First-principles data

At the rVV10 level, ZrTaSe2Te2 in #156 shows a density of electronic states g(E) within roughly 0.2 eV on either side of the Fermi level of 0.568 states/eV per atom, a Hill shear modulus of 21.37 GPa, a polycrystalline Young's modulus (Hill) of 53.18 GPa, an elastic stiffness coefficient c11 of 88.17 GPa, an elastic stiffness coefficient c12 of 21.81 GPa and an elastic stiffness coefficient c13 of 15.14 GPa.